Task: estimate the DFT-PBEsol result for the barium osmium copper phosphide Ba₂Os₂Cu₄P₅ (I4/mmm, no. 139).
Answer: K0 93 GPa